Calculated properties

At the DFT-r2SCAN level, Ir2MnV in Pmm2 shows a magnitude of ms(Mn) with SOC of 3.30 Bohr magnetons.
According to r²SCAN+rVV10, Cu2Bi2CaSr2O8 in I4/mmm has a magnitude of ms(Cu) with SOC of 0.28 Bohr magnetons.
At the r²SCAN+U level, In2UCl6 in P21/c shows a magnitude of ms(U) with SOC of 1.78 Bohr magnetons and a total spin moment M_spin with spin–orbit coupling (SOC) of 1.90 μB per formula unit.
According to DFT-r2SCAN, double perovskite ReCaSr2O6 has a magnitude of ms(Re) with SOC of 0.41 Bohr magnetons and a total spin moment M_spin with spin–orbit coupling (SOC) of 0.94 μB per formula unit.
According to DFT-r2SCAN, ReSr3O6 in P2_1/c has a magnitude of ms(Re) with SOC of 0.41 Bohr magnetons and a total spin moment M_spin with spin–orbit coupling (SOC) of 0.93 μB per formula unit.
At the DFT-r2SCAN level, Ga2Ni3Yb in P6/mmm shows a magnitude of ms(Yb) with SOC of 0.16 Bohr magnetons and a total spin moment M_spin with spin–orbit coupling (SOC) of 0.15 μB per formula unit.
According to DFT-r2SCAN, Zn3HgK2F12 in C2/m has a magnitude of ms(Hg) with SOC of 0.27 Bohr magnetons and a total spin moment M_spin with spin–orbit coupling (SOC) of 1.84 μB per formula unit.
According to r²SCAN+rVV10, MnTeSe4 in C2/m has a magnitude of ms(Mn) with SOC of 3.42 Bohr magnetons and a total spin moment M_spin with spin–orbit coupling (SOC) of 3.03 μB per formula unit.
According to r²SCAN+U, MnHgPbO4 in Imma has a magnitude of ms(Mn) with SOC of 4.05 Bohr magnetons.
According to r²SCAN+U, PdHgCuO4 in Imma has a magnitude of ms(Cu) with SOC of 0.67 Bohr magnetons.
According to DFT-r2SCAN, NpPa2O6 in P-3m1 has a magnitude of ms(Pa) with SOC of 0.29 Bohr magnetons, a magnitude of ms(Np) with SOC of 3.16 Bohr magnetons and a total spin moment M_spin with spin–orbit coupling (SOC) of 0.80 μB per formula unit.
At the r²SCAN+rVV10 level, CuTl3Cs3Br8 in C2/m shows a magnitude of ms(Cu) with SOC of 0.51 Bohr magnetons.
According to r²SCAN+U, TaCrCuO6 in P4_2nm has a magnitude of ms(Cu) with SOC of 0.97 Bohr magnetons and a magnitude of ms(Cr) with SOC of 1.65 Bohr magnetons.
According to DFT-r2SCAN, Pu5UP6 in C2/m has a magnitude of ms(U) with SOC of 1.92 Bohr magnetons, a magnitude of ms(Pu) with SOC of 4.47 Bohr magnetons and a total spin moment M_spin with spin–orbit coupling (SOC) of 26.38 μB per formula unit.
According to r²SCAN+U, KPuO2(NO3)3 in C2/c has a magnitude of ms(Pu) with SOC of 1.52 Bohr magnetons and a total spin moment M_spin with spin–orbit coupling (SOC) of 1.89 μB per formula unit.
At the DFT-r2SCAN level, Rh2Cm5O12 in C2/m shows a magnitude of ms(Rh) with SOC of 0.46 Bohr magnetons, a magnitude of the Cm spin magnetic moment with spin-orbit coupling of 6.10 Bohr magnetons and a total spin moment M_spin with spin–orbit coupling (SOC) of 31.18 μB per formula unit.
At the DFT-r2SCAN level, In2MnBiS6 in P-1 shows a magnitude of ms(Mn) with SOC of 3.70 Bohr magnetons.
According to r²SCAN+U+rVV10, MnFr2Cl5 in I4mm has a magnitude of ms(Mn) with SOC of 3.72 Bohr magnetons and a total spin moment M_spin with spin–orbit coupling (SOC) of 4.00 μB per formula unit.
At the r²SCAN+U level, Ir3CoSr4O12 in P-1 shows a magnitude of ms(Co) with SOC of 2.66 Bohr magnetons and a total spin moment M_spin with spin–orbit coupling (SOC) of 7.09 μB per formula unit.
At the DFT-r2SCAN level, V3Cr3Sn2 in R32 shows a magnitude of ms(V) with SOC of 2.07 Bohr magnetons, a magnitude of ms(Cr) with SOC of 3.02 Bohr magnetons and a total spin moment M_spin with spin–orbit coupling (SOC) of 0.42 μB per formula unit.
According to DFT-r2SCAN, Al3MnHf2 in R-3m has a magnitude of ms(Mn) with SOC of 3.24 Bohr magnetons.
According to r²SCAN+rVV10, RbCuPuTe2Se in P21/m has a magnitude of ms(Pu) with SOC of 4.33 Bohr magnetons.
According to DFT-r2SCAN, Pt3Fe5 in Cmmm has a magnitude of ms(Fe) with SOC of 3.16 Bohr magnetons, a magnitude of ms(Pt) with SOC of 0.40 Bohr magnetons and a total spin moment M_spin with spin–orbit coupling (SOC) of 16.36 μB per formula unit.
According to DFT-r2SCAN, Al2YbC2 in P-3m1 has a magnitude of ms(Yb) with SOC of 0.15 Bohr magnetons and a total spin moment M_spin with spin–orbit coupling (SOC) of 0.12 μB per formula unit.